Computed values

According to the RPA on formation and cohesion (on PBEsol's orbitals), orthorhombic MgB2C2 (Pnnm) has a RPA cohesive energy of 5.49 eV per atom and an E_f (RPA) of -0.24 eV per atom.

At the the RPA on formation and cohesion (on PBEsol's orbitals) level, ScTiB4 (P6/mmm) shows a RPA cohesive energy of 5.96 eV per atom.

According to the RPA on formation and cohesion (on PBEsol's orbitals), CsCl-type RhIn has a RPA cohesive energy of 4.39 eV per atom.

According to the RPA on formation and cohesion (on PBEsol's orbitals), orthorhombic LiScZr2O6 (Pmn21) has a RPA cohesive energy of 6.59 eV per atom.

According to the RPA on formation and cohesion (on PBE's orbitals), orthorhombic BaAlH5 (Pna21) has a RPA cohesive energy of 2.82 eV per atom and an E_f (RPA) of -0.42 eV per atom.

At the the RPA on formation and cohesion (on PBEsol's orbitals) level, cubic TiRh2Be (Fm-3m) shows a RPA cohesive energy of 5.42 eV per atom.

At the the RPA on formation and cohesion (on PBEsol's orbitals) level, orthorhombic CaZn2In (Pmma) shows a RPA cohesive energy of 1.79 eV per atom.

According to the RPA on formation and cohesion (on PBEsol's orbitals), cubic Pd2CuSn (Fm-3m) has a RPA cohesive energy of 3.83 eV per atom.

At the the RPA on formation and cohesion (on PBEsol's orbitals) level, Heusler Cu2TiIn (Fm-3m) shows a RPA cohesive energy of 3.47 eV per atom.

According to the RPA on formation and cohesion (on PBEsol's orbitals), Li9Sn2Si (P-3m1) has a RPA cohesive energy of 2.34 eV per atom.

At the the RPA on formation and cohesion (on PBEsol's orbitals) level, SrCuAs (P63/mmc) shows a RPA cohesive energy of 3.43 eV per atom.

According to the RPA on formation and cohesion (on PBEsol's orbitals), tetragonal Cr5B3 (I4/mcm) has a RPA cohesive energy of 4.79 eV per atom and an E_f (RPA) of -0.41 eV per atom. As measured, Cr5B3 (I4/mcm) has a formation enthalpy of -248.9 kJ/mol (tetragonal, 298 K).

According to the RPA on formation and cohesion (on PBEsol's orbitals), hexagonal Mg3Pd (P63/mmc) has a RPA cohesive energy of 2.32 eV per atom and an E_f (RPA) of -0.41 eV per atom.

At the the RPA on formation and cohesion (on PBEsol's orbitals) level, ScRhAs (Pnma) shows a RPA cohesive energy of 5.11 eV per atom.

According to the RPA on formation and cohesion (on PBEsol's orbitals), rhombohedral Li3Sn (R-3m) has a RPA cohesive energy of 2.30 eV per atom.

At the the RPA on formation and cohesion (on PBEsol's orbitals) level, tetragonal Ti2TcGa (P4/mmm) shows a RPA cohesive energy of 5.13 eV per atom.

According to the RPA on formation and cohesion (on PBEsol's orbitals), trigonal CaBe2AsP (P3m1) has a RPA cohesive energy of 3.60 eV per atom.

According to the RPA on formation and cohesion (on PBEsol's orbitals), full-Heusler Ru2TiSi has a RPA cohesive energy of 6.31 eV per atom.

At the the RPA on formation and cohesion (on PBEsol's orbitals) level, tetragonal MgOs2Si2 (I4/mmm) shows a RPA cohesive energy of 5.46 eV per atom and an E_f (RPA) of -0.22 eV per atom.

According to the RPA on formation and cohesion (on PBEsol's orbitals), Rh2InAl (P4/mmm) has a RPA cohesive energy of 4.87 eV per atom.

At the the RPA on formation and cohesion (on PBEsol's orbitals) level, CaZrGeO5 (P-1) shows a RPA cohesive energy of 5.84 eV per atom.

According to the RPA on formation and cohesion (on PBEsol's orbitals), Nowotny–Juza LiCdP has a RPA cohesive energy of 2.45 eV per atom and an E_f (RPA) of -0.53 eV per atom.

At the the RPA on formation and cohesion (on PBEsol's orbitals) level, tetragonal Zr2Ag (I4/mmm) shows a RPA cohesive energy of 5.01 eV per atom.

According to the RPA on formation and cohesion (on PBEsol's orbitals), D03 Cu3Sn has a RPA cohesive energy of 3.21 eV per atom.